PBEsol gives LuYO3 (R-3, #148) a calculated Eg^dir of 4.248 eV.